Within ωB97M-V//ωB97X-D3(BJ), the gas-phase dissociation CFCl3⁻ (much stretched) → CFCl2 + Cl⁻ (remark: not checked against measurements) is found to have a 0 K dissociation energy of 0.48 eV.